Computed values

antipolar orthorhombic (Pbca) Hf0.5Zr0.5O2 with N on 3.12% of the anion sites and compensating vacancies on 1.56% of the O sites, clamped to the polar phase's (001) plane at 0% biaxial strain, in its own lowest orientation, one quasi-random Hf16Zr16O61N2 cell by r²SCAN (remark: not checked against measurements) -> ΔE relative to the polar Pca2_1 film -8.8 meV per formula unit
antipolar orthorhombic (Pbca) HfO2 doped with 6.25 cat.% Y, charge-compensated by oxygen vacancies on 1.56% of the O sites, clamped to the polar phase's (001) plane at +3% biaxial strain, in its own lowest orientation, one quasi-random Hf30Y2O63 cell by GGA-PBEsol (remark: not checked against measurements) -> ΔE relative to the polar Pca2_1 film -24.0 meV per formula unit
polar Pca2₁ phase of Hf0.5Zr0.5O2 with 6.25 cat.% Lu and compensating vacancies on 1.56% of O sites, clamped to the polar phase's (111) plane at 0% biaxial strain, in its own lowest orientation, one quasi-random Hf15Zr15Lu2O63 cell by r²SCAN (remark: not checked against measurements) -> ΔE relative to the polar Pca2_1 film 0.0 meV per formula unit
antipolar orthorhombic (Pbca) HfO2 doped with 6.25 cat.% Ca, charge-compensated by oxygen vacancies on 3.12% of the O sites, clamped to the polar phase's (111) plane at +2% biaxial strain, in its own lowest orientation, one quasi-random Hf30Ca2O62 cell by r²SCAN (remark: not checked against measurements) -> ΔE relative to the polar Pca2_1 film -7.7 meV per formula unit
antipolar orthorhombic (Pbca) Hf0.5Zr0.5O2 doped with 3.12 cat.% Sr, charge-compensated by oxygen vacancies on 1.56% of the O sites, clamped to the polar phase's (001) plane at -1% biaxial strain, in its own lowest orientation, one quasi-random Zr16Hf15SrO63 cell by GGA-PBEsol (remark: not checked against measurements) -> ΔE relative to the polar Pca2_1 film -17.8 meV per formula unit
polar Pca2₁ phase of HfO2 with 12.5 cat.% Gd and compensating vacancies on 3.12% of O sites, clamped to the polar phase's (111) plane at +2% biaxial strain, in its own lowest orientation, one quasi-random Hf28Gd4O62 cell by r²SCAN+rVV10 (remark: not checked against measurements) -> ΔE relative to the polar Pca2_1 film 0.0 meV per formula unit
tetragonal (P42/nmc) HfO2:Gd with Gd at a cation-site fraction of 6.25% and compensating V_O at an O-site fraction of 1.56%, clamped to the polar phase's (111) plane at -2% biaxial strain, in its own lowest orientation, one quasi-random Hf30Gd2O63 cell by DFT-LDA (remark: the same calculation in r2SCAN+rVV10 missed its lab check; the tetragonal cell is distorted, and is tetragonal only on average) -> ΔE relative to the polar Pca2_1 film -1.5 meV per formula unit
Hf0.5Zr0.5O2:Sc (12.5 cat%) in the monoclinic P21/c phase with compensating V_O on 3.12% of sites, clamped to the polar phase's (001) plane at 0% biaxial strain, in its own lowest orientation, one quasi-random Hf14Zr14Sc4O62 cell by r²SCAN (remark: not checked against measurements) -> ΔE relative to the polar Pca2_1 film -39.8 meV per formula unit
antipolar orthorhombic (Pbca) ZrO2 doped with 6.25 cat.% Er, charge-compensated by oxygen vacancies on 1.56% of the O sites, clamped to the polar phase's (111) plane at +2% biaxial strain, in its own lowest orientation, one quasi-random Zr30Er2O63 cell by DFT-LDA (remark: not checked against measurements) -> ΔE relative to the polar Pca2_1 film -4.7 meV per formula unit
HfO2 (Pbcn, SG 60) with lanthanum at 6.25% of cation sites, charge neutrality being kept by oxygen vacancies at 1.56% of oxygen sites, clamped to the polar phase's (001) plane at -2% biaxial strain, in its own lowest orientation, one quasi-random Hf30La2O63 cell by r²SCAN+rVV10 (remark: not checked against measurements) -> ΔE relative to the polar Pca2_1 film 44.3 meV per formula unit
tetragonal (P42/nmc) Hf0.5Zr0.5O2 with Ba on 3.12% of the cation sites and compensating vacancies on 1.56% of the O sites, clamped to the polar phase's (001) plane at 0% biaxial strain, in its own lowest orientation, one quasi-random Zr16Hf15BaO63 cell by r²SCAN+rVV10 (remark: this method missed its lab check; the tetragonal cell is distorted, and is tetragonal only on average) -> ΔE relative to the polar Pca2_1 film 60.3 meV per formula unit
polar orthorhombic (Pca21) HfO2 with Sc on 6.25% of the cation sites and compensating vacancies on 1.56% of the O sites, clamped to the polar phase's (001) plane at -1% biaxial strain, in its own lowest orientation, one quasi-random Hf30Sc2O63 cell by HSE06 on r²SCAN+rVV10 geometries (remark: not checked against measurements) -> ΔE relative to the polar Pca2_1 film 0.0 meV per formula unit